Computed values

formula & space group & method & remark & calculated band gap [eV] \\
\hline
BaGaSbF & P4/nmm & r2SCAN+rVV10 & - & 0.00 \\
KNa$_4$SnSb$_3$ & P2$_1$/c, #14 & HSE06 & - & 0.87 \\
filled skutterudite Fe4TbP12 & - & r2SCAN & 4f levels left out & 0.00 \\
Rb2KBiBr6 & P21/c & HSE06 & - & 4.41 \\